DFT results

- one magnesium atom incorporated on the iridium sublattice of IrSi at 0.8 Å below the silicon-terminated (011) face, c > a > b cell setting, Mg does not stay on the site when relaxed: r2SCAN+rVV10 on rescaled rev-vdW-DF2 geometries (remark: the same calculation in rev-vdW-DF2 missed its lab check on pure metals) substitution energy of Mg for Ir relative to bulk Mg and bulk Ir 0.13 eV, segregation energy relative to the equivalent site 3.5 Å below the surface (negative if this site is favored) -0.49 eV
- Ti in place of one Ru atom 4.6 Å below the Ru(10-10) surface: RPBE on rescaled rev-vdW-DF2 geometries (remark: the same calculation in rev-vdW-DF2 missed its lab check on pure metals) substitution energy of Ti for Ru relative to bulk Ti and bulk Ru -1.04 eV
- substitutional As at the Mo site 3.1 Å below the Si-terminated (112) surface of tetragonal MoSi2, arsenic relaxes away from the ideal site: rev-vdW-DF2 (remark: this method missed its lab check on pure metals) energy change on replacing one molybdenum atom with arsenic drawn from gaseous AsH3 less 3/2 H2, the removed atom going to solid molybdenum 3.06 eV, segregation energy relative to the equivalent site 5.0 Å below the surface (negative if this site is favored) -0.81 eV
- single Mo_Ir defect on a site 4.6 Å under the stepped (211) surface of Ir: RPBE on rescaled rev-vdW-DF2 geometries (remark: the same calculation in rev-vdW-DF2 missed its lab check on pure metals) substitution energy of Mo for Ir relative to bulk Mo and bulk Ir -1.07 eV
- single Ag-for-Al substitution 4.9 Å under the mixed Al–Sc termination of Al3Sc(111): RPBE on rescaled rev-vdW-DF2 geometries (remark: the same calculation in rev-vdW-DF2 missed its lab check on pure metals) substitution energy of Ag for Al relative to bulk Ag and bulk Al 0.32 eV
- Mn substituting for one Al atom at a depth of 4.7 Å in Al(111): rev-vdW-DF2 (remark: this method missed its lab check on pure metals) substitution energy E_sub (references: gas-phase Mn atom, bulk solid Al) -4.28 eV
- Ir on Ta's site in amorphous TaN, mean over sites: RPBE on r2SCAN geometries (remark: not checked against measurements; a learned potential made the glass) substitution energy with bulk Ir and bulk Ta as reference states 2.48 eV
- single W-for-Ni substitution 5.0 Å under the mixed Ni–Si termination of NiSi(010), shortest axis b, longest axis c: rev-vdW-DF2 (remark: this method missed its lab check on pure metals) E_f(W_Ni) vs. solid W and FM bulk Ni 2.19 eV
- Ru_Ni in FM Ni(100) (site depth 5.2 Å): BEEF-vdW on rescaled rev-vdW-DF2 geometries (remark: the same calculation in rev-vdW-DF2 missed its lab check on pure metals) E_f(Ru_Ni) vs. solid Ru and FM bulk Ni 0.44 eV
- Si_Al defect in the first atomic plane of the Al-terminated (001) facet of θ-CuAl2: BEEF-vdW on rescaled rev-vdW-DF2 geometries (remark: the same calculation in rev-vdW-DF2 missed its lab check on pure metals) substitution energy of Si for Al relative to bulk Si and bulk Al 0.25 eV, segregation energy relative to the equivalent site 4.7 Å below the surface (negative if this site is favored) -0.30 eV
- Ga in place of one Al atom 1.1 Å below the Al-terminated Al3Ta(110) surface: RPBE on rescaled rev-vdW-DF2 geometries (remark: the same calculation in rev-vdW-DF2 missed its lab check on pure metals) energy change on replacing one aluminum atom with gallium drawn from gaseous GaH3 less 3/2 H2, the removed atom going to solid aluminum -1.09 eV, segregation energy relative to the equivalent site 4.0 Å below the surface (negative if this site is favored) -0.03 eV
- single F-for-Al substitution 4.2 Å under the mixed Al–Ru termination of RuAl(110): rev-vdW-DF2 (remark: this method missed its lab check on pure metals) substitution energy ΔE_sub (F source: HF gas minus 0.5 H2, Al sink: solid Al) 5.66 eV
- one germanium atom incorporated on the nickel sublattice of NiAl at 4.3 Å below the aluminum-terminated (100) face: r2SCAN+rVV10 on rescaled rev-vdW-DF2 geometries (remark: the same calculation in rev-vdW-DF2 missed its lab check on pure metals; the clean slab may be magnetic; run without spin, though it may be magnetic) E_f(Ge_Ni) vs. solid Ge and FM bulk Ni 2.71 eV
- As in place of one N atom 4.3 Å below the TiN(100) surface: RPBE on rescaled rev-vdW-DF2 geometries (remark: the same calculation in rev-vdW-DF2 missed its lab check on pure metals; run without spin, though it may be magnetic) substitution energy (As taken from gaseous AsH3 minus 3/2 H2, N returned to gaseous NH3 minus 3/2 H2) 4.45 eV
- Ge substituting for one Pt atom at a depth of 4.6 Å in Pt(111): RPBE on rescaled rev-vdW-DF2 geometries (remark: the same calculation in rev-vdW-DF2 missed its lab check on pure metals) substitution energy of Ge for Pt relative to bulk Ge and bulk Pt -0.84 eV
- single As-for-Rh substitution 0.2 Å under the mixed Al–Rh termination of RhAl(110), arsenic relaxes away from the ideal site: BEEF-vdW on rescaled rev-vdW-DF2 geometries (remark: the same calculation in rev-vdW-DF2 missed its lab check on pure metals) energy change on replacing one rhodium atom with arsenic drawn from gaseous AsH3 less 3/2 H2, the removed atom going to solid rhodium 0.76 eV, segregation energy relative to the equivalent site 4.3 Å below the surface (negative if this site is favored) -2.42 eV